First-principles data

When a complex of a substitutional Ge impurity at the Al site and a substitutional Mg impurity at the Al site (Ge_Al–Mg_Al) in aluminium nitride (+1 charge state, S = 1/2, symmetry close to Cs) is calculated with DD-PBE0 on HSE06 geometries, the integrated spin density summed over all Al sites is -0.01 electrons, the integrated spin density summed over all Ge sites is 0.00 electrons, the integrated spin density summed over all Mg sites is 0.03 electrons and the integrated spin density summed over all N sites is 0.98 electrons.
We ran r2SCAN on HSE06 geometries on a complex of a substitutional Si impurity at the Al site and a substitutional Si impurity at the Al site (Si_Al–Si_Al) in alpha-aluminium oxide (R-3c, rhombohedral) (+1 charge state, S = 1/2, symmetry close to C1) (remark: this charge is never the stable one) and found that its integrated spin density summed over all Al sites is 0.03 electrons, its integrated spin density summed over all O sites is 0.44 electrons and its integrated spin density summed over all Si sites is 0.53 electrons.